formula & space group & system & theory & remark & result \\
\hline
BaPdSi$_3$ & I4mm & (100) facet, 8.7 Å thick layer & HISS & - & E$_{vac}$ − E$_F$ 3.63 eV \\
Mg$_2$PtSn & P6$_3$/mmc & (0001) facet, 4.2 Å thick layer & DFT (LDA) & doubtful & DOS within ~0.2 eV of E$_F$ 0.363 states/eV per atom \\
ZrTiMo2C4 & C2/m & (010) surface, 4.6 Å film & DFT (r2SCAN) & - & surface energy σ 3.07 J m⁻² \\
Au6Cu5 & Immm & (001) surface, 5.9 Å film & DFT-PBEsol & - & surface energy σ 1.37 J m⁻² \\
La2Pd4As3P & P-4m2 & Ag substituting for Pd (site 1 of 3), 1 in 16 & DFT (r2SCAN) & - & lattice parameter along the a axis 4.452 Å; cell length c 9.797 Å; mean dopant-site bond length (CN = 4) 2.651 Å; change in cell volume per atom 0.565 % \\
SrCaRhGa & - & (11-20) film, about 11 Å thick (on the ordered crystal's own axes), with In for the outermost Ga & DFT-PBEsol & - & average nearest-neighbor distance 2.698 Å; thickness between the outermost atoms 9.297 Å; d$_{NN}$ between a substituted site and the rest of the film 2.594 Å \\
elemental silicon-III & - & cobalt substitutional (Co$_{\mathrm{Si}}$), 1-in-64 replacement & DFT-PBEsol & doubtful & substitutional energy 0.16 eV \\
ordered Hf$_{0.5}$Zr$_{0.5}$O$_2$ & Pmn2$_1$ & - & DFT (r2SCAN) & - & volume 9.9 Å3/atom \\
Fe$_4$TiSi$_3$ & P4/mmm & substitutional arsenic on the silicon site (As$_{\mathrm{Si}}$) (site 1 of 3), 1-in-12 replacement & DFT-PBEsol & - & computed E$_{gap}$ (HOMO-LUMO) 0.000 eV \\
IrSF & - & two-dimensional crystal & DFT (LDA) & doubtful & ionization energy 5.85 eV \\
TiPd4Au3 & C2/m & In substituting for Au (next to 4 Au and 8 Pd), 1 in 12 & DFT (r2SCAN) & - & DOS within ~0.4 eV of E$_F$ 0.479 states/eV per atom \\
SrLa$_2$InN & P2/m & substitutional germanium on the indium site (Ge$_{\mathrm{In}}$), 1-in-6 replacement & DFT-PBEsol & - & DOS within ~0.4 eV of E$_F$ 0.558 states/eV per atom \\
Ti$_4$Co$_3$Pd & R$\bar{3}$m & (11$\bar{2}$0) facet, 10.6 Å thick layer & MACE-MPA-0 (machine-learned potential) & - & surface energy σ 1.65 J m⁻² \\
CaPt2Ga2 & - & (100) film, about 8 Å thick (on the ordered crystal's own axes), with Ba for the outermost Ca & hybrid DFT (HSE06) & - & E$_{vac}$ − E$_F$ 3.32 eV \\
TaSi$_3$Ge$_4$ & P$\bar{4}$3m & - & BEEF-vdW & - & DOS within ~0.4 eV of E$_F$ 0.513 states/eV per atom; VRH shear modulus G 26.38 GPa; Hill-averaged Young's modulus 69.99 GPa; max. Γ phonon freq. (computed cell) 347.2 1/cm; ΔE$_{mix}$ vs. F$\bar{4}$3m SiGe and F$\bar{4}$3m TaGe 137.6 meV/atom; Poisson's ratio from the Hill-averaged bulk and shear moduli 0.327 \\
Pb$_3$Sn$_2$SeTe$_4$ & I4/mmm & (100) facet, 4.5 Å thick layer & hybrid DFT (HSE06) & - & electron affinity χ 3.43 eV \\